Formula & Case & Functional & Remark & Result \\
\hline
amorphous Ga-Zn oxide (Ga:Zn = 1:5) & Zn atom (bonded to 4 O; 2.52 Å from the defect) at interstitial H (charge -1; as a hydroxyl; nearest metals Zn at 2.5 Å, Zn at 2.6 Å, Zn at 2.7 Å, Zn at 2.8 Å and Zn at 2.9 Å) & r2SCAN & such values missed their lab check; a learned potential made the glass; metals trap two of the electrons, and in HSE06 such forms are almost never as stable as charge +1; includes a lasting rearrangement of the glass & quadrupole coupling C_Q of ⁶⁷Zn 28.9 MHz; field-gradient asymmetry η 0.69 \\
amorphous In-Ga-Zn oxide (In:Ga:Zn = 1:3:6) & Zn atom (bonded to 4 O; 2.75 Å from the defect) at an O vacancy (charge 0; the missing O was bonded to 1 In, 1 Ga and 2 Zn; nearest metals Zn at 1.6 Å, Zn at 1.7 Å, In at 2.2 Å, Ga at 2.4 Å and Zn at 2.8 Å) & HSE06 on r2SCAN geometries & such values missed their lab check; a learned potential made the glass & quadrupole coupling C_Q of ⁶⁷Zn 29.1 MHz \\
amorphous In-Zn mixed oxide with a molar In-to-Zn ratio of 1:3 & Zn atom (bonded to 3 O at 1.85 to 1.91 Å), no defects, quench #6 & r2SCAN & such values missed their lab check; a learned potential made the glass & quadrupole coupling C_Q of ⁶⁷Zn 54.7 MHz; field-gradient asymmetry η 0.35 \\
amorphous In-Zn mixed oxide with a molar In-to-Zn ratio of 2:1 & Zn atom (bonded to 4 O at 1.88 to 2.08 Å), no defects, quench #4 & r2SCAN & such values missed their lab check; a learned potential made the glass & quadrupole coupling C_Q of ⁶⁷Zn 22.3 MHz; field-gradient asymmetry η 0.29 \\
amorphous In-Zn mixed oxide with a molar In-to-Zn ratio of 1:5 & Zn atom (bonded to 4 O; to 5 O without the defect; 2.08 Å from the defect) at an O vacancy (charge 0; the missing O was bonded to 4 Zn; nearest metals Zn at 1.7 Å, Zn at 1.8 Å, Zn at 1.9 Å, Zn at 2.1 Å and Zn at 3.2 Å) & LAK on r2SCAN geometries & such values missed their lab check; a learned potential made the glass; it may ionize in a larger cell & quadrupole coupling C_Q of ⁶⁷Zn -8.7 MHz \\
low-density a-InGaZnO4 (ρ = 5.53 g/cm³) & Zn atom (bonded to 4 O; 3.49 Å from the defect) at interstitial H (charge +1; as a hydroxyl; nearest metals Zn at 2.4 Å, Ga at 2.7 Å, Zn at 2.8 Å, Ga at 2.8 Å and Zn at 2.9 Å) & r2SCAN & such values missed their lab check; a learned potential made the glass & quadrupole coupling C_Q of ⁶⁷Zn 17.9 MHz; field-gradient asymmetry η 0.47 \\
amorphous In-Ga-Zn oxide (In:Ga:Zn = 2:3:1) & Zn atom (bonded to 4 O; 3.00 Å from the defect) at an O vacancy holding one H (charge -1; as H on metal; the missing O was bonded to 1 In and 2 Ga; nearest metals Ga at 1.7 Å, In at 1.8 Å, Ga at 2.1 Å, Ga at 3.0 Å and Ga at 3.5 Å) & LAK on r2SCAN geometries & such values missed their lab check; a learned potential made the glass; the structure isn't a minimum in HSE06; metals trap two of the electrons, and in HSE06 such forms are almost never as stable as charge +1; includes a lasting rearrangement of the glass & quadrupole coupling C_Q of ⁶⁷Zn 23.8 MHz \\
amorphous In-Ga-Zn-O (In:Ga:Zn = 2:1:3) & Zn atom (bonded to 4 O at 1.98 to 2.06 Å), no defects, quench #3 & r2SCAN & such values missed their lab check; a learned potential made the glass & quadrupole coupling C_Q of ⁶⁷Zn -18.9 MHz; field-gradient asymmetry η 0.68 \\